Computed values

[PBE0-D3(BJ) on r2SCAN+rVV10 geometries] organosilicate glass (SiCOH) with two methyl groups to three Si (modelled as Si27C18O45H54), one CO2 molecule, at one cell's bottleneck, centred 1.95 Å from the nearest atom of the undisturbed glass, closest contact O to H 2.27 Å (remark: not checked against measurements; the glass is a bond-switching model): gas permeation barrier, taken as the maximum insertion energy along the easiest path through the glass with respect to the free gas = -0.05 eV, energy barrier for diffusion along the easiest path through the glass (highest point minus lowest-energy site) = 0.37 eV
[PBE0-D3(BJ) on r2SCAN+rVV10 geometries] a-SiC:H with 42 at.% H (modeled as Si₄₀C₄₄H₆₀), one HCl molecule, closest guest–host pair H···H at 1.23 Å, in one cell's bottleneck centred 1.82 Å from the nearest atom of the glass without the guest (remark: not checked against measurements; the glass is a bond-switching model; for the intact gas, which may also react with the glass; a lower path may be missing): gas permeation barrier, taken as the maximum insertion energy along the easiest path through the glass with respect to the free gas = 0.98 eV, energy barrier for diffusion along the easiest path through the glass (highest point minus lowest-energy site) = 1.29 eV
[rev-vdW-DF2 on r2SCAN+rVV10 geometries] amorphous SiO2, one Xe atom, at one cell's bottleneck, in a ring of 7 Si and 7 O atoms, centred 2.19 Å from the nearest atom of the undisturbed glass, closest contact Xe to O 2.71 Å (remark: not checked against measurements; a learned potential made the glass): gas permeation barrier, taken as the maximum insertion energy along the easiest path through the glass with respect to the free gas = 2.65 eV, energy barrier for diffusion along the easiest path through the glass (highest point minus lowest-energy site) = 2.58 eV
[PBE0-D3(BJ) on r2SCAN+rVV10 geometries] a-SiCN:H (39 at.% H, Si₃₆N₂₂C₂₈H₅₄), one Ne atom, at the limiting constriction of one cell, ringed by 13 Si, 10 C and 3 N atoms, centre 2 Å from the nearest atom of the unperturbed matrix, nearest contact Ne–H at 2.12 Å (remark: not checked against measurements; the glass is a bond-switching model): gas permeation barrier, taken as the maximum insertion energy along the easiest path through the glass with respect to the free gas = 0.22 eV, energy barrier for diffusion along the easiest path through the glass (highest point minus lowest-energy site) = 0.29 eV
[r2SCAN+rVV10] Si₄O₅N₂ with an amorphous structure, one CO molecule, at the diffusion bottleneck of one model cell, within a ring of 6 silicon, 3 nitrogen and 3 oxygen atoms, centred 2.05 Å from the nearest atom of the undistorted glass, with a closest contact of 2.47 Å between O and O (remark: not checked against measurements; a learned potential made the glass; for the intact gas, which may also react with the glass): gas permeation barrier, taken as the maximum insertion energy along the easiest path through the glass with respect to the free gas = 1.24 eV, energy barrier for diffusion along the easiest path through the glass (highest point minus lowest-energy site) = 1.58 eV, permeation-barrier zero-point correction ΔE_ZPE = 0.07 eV
[r2SCAN+rVV10] PSG with a 1:8 P:Si atomic ratio (modeled as Si₃₂P₄O₇₄), one NH3 molecule, bottleneck geometry for a single cell: centre to nearest atom of the empty glass 2.44 Å, ring composition 7 Si and 7 O, shortest guest–glass separation H···O 2.03 Å (remark: not checked against measurements; the glass is a bond-switching model): gas permeation barrier, taken as the maximum insertion energy along the easiest path through the glass with respect to the free gas = 0.12 eV, energy barrier for diffusion along the easiest path through the glass (highest point minus lowest-energy site) = 0.91 eV, permeation-barrier zero-point correction ΔE_ZPE = 0.11 eV
[PBE0-D3(BJ) on r2SCAN+rVV10 geometries] Si₂₈B₂₄N₅₄C₈H₁₀ model of amorphous SiBCN with 8 at.% hydrogen, one He atom, at the limiting constriction of one cell, ringed by 4 Si, 5 B and 9 N atoms, centre 1.82 Å from the nearest atom of the unperturbed matrix, nearest contact He–H at 1.91 Å (remark: not checked against measurements; the glass is a bond-switching model): gas permeation barrier, taken as the maximum insertion energy along the easiest path through the glass with respect to the free gas = 0.09 eV, energy barrier for diffusion along the easiest path through the glass (highest point minus lowest-energy site) = 0.15 eV
[PBE0-D3(BJ) on r2SCAN+rVV10 geometries] Si₃₆F₈O₆₈ model of FSG (SiOF) containing 7 atom % F, one HF molecule, bottleneck geometry for a single cell: centre to nearest atom of the empty glass 2.34 Å, ring composition 13 Si and 13 O, shortest guest–glass separation H···O 1.80 Å (remark: not checked against measurements; the glass is a bond-switching model): gas permeation barrier, taken as the maximum insertion energy along the easiest path through the glass with respect to the free gas = -0.12 eV, energy barrier for diffusion along the easiest path through the glass (highest point minus lowest-energy site) = 0.21 eV